DFT results

Within HISS, O_i defect in amorphous In-Ga-Zn oxide, cation ratio In:Ga:Zn = 1:4:1 (at a site where it rests at charge 0 as a peroxide ion, with O bonded to In at 2.17 Å, In at 2.23 Å, and O bonded to Ga at 1.93 Å, Ga at 2.02 Å) (remark: a learned potential made the glass; not checked against measurements, and a related check on crystals missed; a single hole may be bound too weakly; one site in one model) is found to have a transition level below conduction band (0/-1) of 1.23 eV, a transition level below conduction band (-1/-2) of 1.86 eV, a transition level above valence band (0/-1) of 2.58 eV and a transition level above valence band (-1/-2) of 1.95 eV.
Within GGA-PBEsol, an Au-for-Ti substitution (Au_Ti) in rocksalt TiN (Fm-3m) (remark: not checked against measurements) is found to have a change in formation energy at a hydrostatic volume change of -1.5% of 216 meV, a change in formation energy at a hydrostatic volume change of +1.5% of -211 meV, a change in formation energy at -2% biaxial strain in the (001) plane in the most favourable orientation of 400 meV, a change in formation energy at +2% biaxial strain in the (001) plane in the most favourable orientation of -499 meV, a change in formation energy at -1% strain under uniaxial stress along [100] in the most favourable orientation of 84 meV and a change in formation energy at +1% strain under uniaxial stress along [100] in the most favourable orientation of -110 meV.
A Ga atom (neighbours O at 1.87, 2.00, 2.05 and 2.06 Å; H at 1.52 Å; nearest metal Ga at 3.03 Å; 1.52 Å from the defect) at an O vacancy holding one H (charge -1; as H on metal; the missing O was bonded to 3 Ga; nearest metals Ga at 1.1 Å, Ga at 1.6 Å, Ga at 2.5 Å, Ga at 3.1 Å and Ga at 3.4 Å) in am-Ga₂O₃ was studied in r2SCAN meta-GGA (remark: not checked against measurements; a learned potential made the glass; metals trap two of the electrons, and in HSE06 such forms are almost never as stable as charge +1; without the cell's charged background, about 0.2 eV higher per unit of positive charge; with the core hole its sign may differ), where its initial-state Ga 1s binding-energy shift (relative to its element's mean in the defect-free film) equals -0.37 eV and its initial-state Ga 1s binding-energy shift (relative to the same atom without the defect) equals -0.56 eV.
Within HISS, a Ge dangling bond bonded to two O atoms and one Ge atom near the interface between GeO₂ and Ge(001) in model 2 (1.1 Å into the amorphous GeO2 from interface 1, total charge 0, reaction: Ge• + HF → Ge-F + H) (remark: one path at one site in one model; an end point may not be fully relaxed; the path dips below its start; not checked against measurements) is found to have an energy of the initial state relative to the neutral dangling bond alone and HF in the gas of -0.09 eV.
Within transition-state theory on HSE06-D3(BJ)//r²SCAN+rVV10, the reaction O-H* + Hf(NMe2)4 → O-Hf(NMe2)3* + HNMe2 (Hf(NMe2)4 = tetrakis(dimethylamido)hafnium) at a full inhibitor layer of (diethylamino)trimethylsilane (bound by SiMe3(NEt2) + H* → SiC3H9* + C4H11N; 2.5 per nm²), less one molecule per cell, on amorphous HfO₂ with 6.7 OH/nm² (10 Pa gas pressure, 1.19 nm² cell) (remark: not checked against measurements; from a constrained structure, not a true saddle; includes a rearrangement of the surface; one patch of a glass that a learned potential made; the top may be a constrained point on the way into the layer; with estimated vibrations) is found to have a log10 of the net rate per site in s⁻¹, ignoring competing reactions (150 °C) of 4.1, a log10 of the net rate per site in s⁻¹, ignoring competing reactions (250 °C) of 4.1 and a log10 of the net rate per site in s⁻¹, ignoring competing reactions (350 °C) of 3.5.
F on O's site in amorphous In-Ga oxide (In:Ga = 3:1) (mean over sites) was studied in HISS (remark: a learned potential made the glass; not checked against measurements; some sites trap no further electrons; some of its traps are shallow in r2SCAN, and may ionise in a larger cell), where its transition level below conduction band (+1/-1) equals -1.05 eV.
Within GGA-PBEsol, sudburyite (PdSb) (P63/mmc) (r2SCAN structure) is found to have a mean Fermi velocity of 9.36 ×10⁵ m/s.
Within ωB97M-V//PBE0-D3(BJ), the gas-phase reaction N2H4 → NHNH + H2 (remark: not checked against measurements) is found to have a reaction enthalpy at 298 K of 112.2 kJ/mol.
Within harmonic transition-state theory on RPBE//rev-vdW-DF2, PtF₂(ad) + H(ad) → PtF(ad) + HF(ad) on PtSi(011) (Si termination, b < a < c) (remark: a lower minimum lies just before the saddle; only an estimate, as no saddle converged; further bonds break past the saddle) is found to have a log10 of the forward rate constant in s⁻¹ (200 °C, per site at unit coverages) of 3.2, a log10 of the forward rate constant in s⁻¹ (300 °C, per site at unit coverages) of 4.9 and a log10 of the forward rate constant in s⁻¹ (400 °C, per site at unit coverages) of 6.1.
Within HISS, H_i near the interfaces of the Hf₀.₅Zr₀.₅O₂/SiO₂/Si(001) stack (1.6 Å into the amorphous SiO2 from interface 1, the upper (001) face of Si against SiO2, bonded to 1 Si at charge +1, bonded to 1 Si at charge -1, Fermi level at the VBM of Si, against H2 molecules) (remark: one site in one model; probably a metastable form; not converged with the cell's size; not checked against measurements) is found to have a formation energy (charge +1) of 0.80 eV.
Within HSE06 hybrid DFT, an O-for-N substitution (O_N) in β-Si₃N₄ (charge -2, spin 1/2, on the N site with 3 Si at a mean 1.74 Å, about C1 symmetry, nucleus: Si with 3 N at 1.80 to 1.84 Å, 2.72 Å from the atom with the most spin) (remark: this charge is never the stable one; the isotropic part lacks core polarization) is found to have an isotropic ²⁹Si hyperfine coupling a of 135 MHz and an axial ²⁹Si hyperfine coupling b (A∥ = a + 2b) of -16.7 MHz.
Within r²SCAN with half a core hole, an O atom (neighbours Zn at 1.94 Å (which has 5 O), In at 2.12 Å (5 O), In at 2.31 Å (6 O), In at 2.33 Å (6 O)) in amorphous indium gallium zinc oxide with an atomic ratio of In:Ga:Zn = 3:1:2 (undefected host, quenched structure no. 1, broadening width 1 eV, energies corrected to reproduce the experimental peak in ZnO) (remark: such values missed their lab check; a learned potential made the glass) is found to have an onset of the O K-edge absorption (where the cross-section reaches 0.25 Mb) of 531.63 eV, a centroid of the O K-edge absorption (over 528 to 548 eV) of 538.38 eV, a peak energy of the O K-edge absorption (1st of 2 peaks) of 533.3 eV and a peak energy of the O K-edge absorption (2nd of 2 peaks) of 536.7 eV.
Within ωB97M-V//ωB97X-D3(BJ), gaseous P(OH)⁻ (anion of: hydroxophosphorus) is found to have a ground-state spin multiplicity of 2.
Within r²SCAN+rVV10, an isolated slab with 8 metal-atom layers built from bulk P42/nmc ZrO₂ in the (112) orientation (each surface loses 3 O per 37 Å² cell and gains 2 F per O lost, hkl referred to a 3.6 × 3.6 × 5.2 Å cell) (remark: not checked against measurements; it may have no barrier to the lower form; only metastable) is found to have a mean cation Bader charge in cation layer 1 (counted from the surface, mean of both faces) of 2.76 e, a mean cation Bader charge in cation layer 2 (counted from the surface, mean of both faces) of 2.71 e, a mean cation Bader charge in cation layer 3 (counted from the surface, mean of both faces) of 2.70 e and a mean cation Bader charge in cation layer 4 (counted from the surface, mean of both faces) of 2.68 e.
Within r²SCAN+rVV10//rev-vdW-DF2, the reaction Al(dmap)* → Al* + dmap* on Al-terminated θ-CuAl2(001) (dmap: 1-dimethylamino-2-propoxide) (remark: this method puts whole depositions too far uphill) is found to have a reaction energy (each species adsorbed separately) of -0.33 eV.
A Zn atom (bonded to 4 O; 2.46 Å from the defect) at an O vacancy holding two H (charge +2; as one H on metal and a hydroxyl; the missing O was bonded to 2 In and 2 Zn; nearest metals In at 2.0 Å, Zn at 2.5 Å, In at 2.8 Å, Zn at 3.1 Å and Zn at 3.5 Å) in amorphous In-Ga-Zn oxide (In:Ga:Zn = 1:1:2) was studied in HSE06 on r²SCAN geometries (remark: such values missed their lab check; a learned potential made the glass; the sign means little, as η is near 1), where its quadrupole coupling C_Q of ⁶⁷Zn equals -23.8 MHz.